{"formula": "A-type La2O3", "case": "substitutional Mn impurity at the La site, N↑ − N↓ equivalent to 3 μB at q = +1 and 4 μB at q = 0, higher-lying local minimum at q = 0", "xc": "HISS", "remark": "one charge is never the lowest (negative U); the host also self-traps holes; such barriers missed their lab check, and real ones can be far lower", "ΔE_b for h⁺ capture (Marcus), initial charge state 0 [eV]": 0.00}
{"formula": "clean Co(0001) surface", "case": "reacted BuSH (split into C4H9S (on Co) and H (on Co)), adsorbed at a surface density of 1.19 × 10¹⁴ per cm²", "xc": "r2SCAN on r2SCAN+rVV10 geometries", "remark": "other products may be lower", "work function Φ of the adsorbate/substrate system [eV]": 4.00}
{"formula": "clean Mo(110) surface", "case": "reaction MoO2Cl2 → MoO2Cl* + Cl* at a full inhibitor layer of hexamethyldisilazane (bound by SiMe3(NHSiMe3) → SiC3H10N* + SiC3H9*; 1.3 per nm²), lateral cell area 1.54 nm², under 10 Pa of gas", "xc": "transition-state theory on r2SCAN+rVV10", "remark": "not checked against measurements; an unconfirmed saddle; the adsorbed precursor is ionized, so this holds only at about one per cell; the inhibitors move aside, over an unknown barrier; with estimated vibrations", "log10 of the net rate per site in s⁻¹ at 250 °C, for this reaction in the absence of competing ones": 4.2, "log10 of the net rate per site in s⁻¹ at 400 °C, for this reaction in the absence of competing ones": 4.2, "log10 of the net rate per site in s⁻¹ at 550 °C, for this reaction in the absence of competing ones": 4.1}
{"formula": "calcium nickel boride Ca3Ni7B2", "sg": "R-3m", "case": "cell and coordinates from the r²SCAN meta-GGA", "xc": "r2SCAN meta-GGA", "product of bulk resistivity and electron mean free path for current along a, with constant mean free path [×10⁻¹⁶ Ω m²]": 49.0, "c-axis ρ₀λ figure of merit in the constant-mean-free-path approximation [×10⁻¹⁶ Ω m²]": 23.0, "resistivity-mean free path product ρλ in the constant-λ approximation (from the orientationally averaged conductivity) [×10⁻¹⁶ Ω m²]": 35.6}
{"formula": "ordered Hf0.5Zr0.5O2", "sg": "Pc", "case": "substitutional Ge impurity at the Hf site, alloy with ordered site occupancies, energetically preferred defect structure taken separately for each charge", "xc": "r2SCAN meta-GGA", "remark": "not checked against measurements", "V_rel (q = 0) [Å^3]": -1.0, "dE_f/dε for biaxial strain in the (001) plane, tension positive, q = 0 [meV/%]": -8, "dE_f/dε (uniaxial stress ∥ [100], tensile ε > 0, q = 0) [meV/%]": -53}
{"formula": "elementary step OH* → H* + O* on the Si-terminated (011) facet of PtSi (indexed in the cell with b < a < c)", "xc": "RPBE//rev-vdW-DF2", "E_a from the adsorbed reactant [eV]": 1.61}
{"formula": "clean Ru(0001) surface", "case": "inhibitor layer of pivalic acid (bound by tBuCOOH → C5H9O2* + ½ H2), cell footprint 1.57 nm²", "xc": "RPBE//r2SCAN+rVV10", "remark": "r2SCAN+rVV10 missed its lab check on layers' densities and losses", "stepwise reaction energy per added molecule for a coverage increase from 0 to 0.6 molecules/nm² [eV]": -0.54, "stepwise reaction energy per added molecule for a coverage increase from 0.6 to 1.3 molecules/nm² [eV]": -0.36, "stepwise reaction energy per added molecule for a coverage increase from 1.3 to 1.9 molecules/nm² [eV]": -0.18, "stepwise reaction energy per added molecule for a coverage increase from 1.9 to 2.5 molecules/nm² [eV]": -0.39, "stepwise reaction energy per added molecule for a coverage increase from 2.5 to 3.2 molecules/nm² [eV]": 0.89, "stepwise reaction energy per added molecule for a coverage increase from 3.2 to 3.8 molecules/nm² [eV]": 2.73}
{"formula": "reaction SiI* → I* + Si* on Si-terminated TiSi(210) (axes b < c < a)", "xc": "optB88-vdW//rev-vdW-DF2", "remark": "the same calculation in rev-vdW-DF2 missed its lab check", "E_a from the adsorbed reactant [eV]": 0.13}